Simulation summary

When the (1 0 0) surface of ZrTaSi (zirconium tantalum silicide) (space group P4/nmm, No. 129) (3.8 Å slab) is calculated with r²SCAN+SOC, the workfunction is 3.8 eV.

When the intermetallic RuPt$_{2}$Ni$_{2}$Al$_{5}$ (1 1 0) surface (space group P4mm, No. 99) (6.4 Å slab) is calculated with HSEsol+SOC, the workfunction is 4.9 eV.

We ran DFT-r2SCAN on the Hf$_{4}$GaGeC$_{2}$ (11-20) surface (space group P-6m2, No. 187) (4.9 Å slab) and found that its workfunction is 3.4 eV.

When the (10-10) surface of Ca2YGa6 (space group P6/mmm) (19.0 Å film) is calculated with WC, the workfunction is 4.1 eV.

We ran optB88-vdW on a sheet of MoVS4 (space group C2/m) (2 layers) and found that its workfunction is 6.1 eV.

When the (001) surface of Mg4La3 (space group I4/mmm) (16.5 Å film) is calculated with DFT-r2SCAN, the workfunction is 2.9 eV.

When the (110) surface of CoNi2Cu (space group P4/mmm) (3.5 Å film) is calculated with DFT-r2SCAN, the workfunction is 4.8 eV.

We ran DFT-HSE06 on a (100) film of Ti2Nb3Ru5 (about 13 Å thick ({211} on the underlying cubic axes), with Ni for the outermost Ru) and found that its workfunction is 3.9 eV.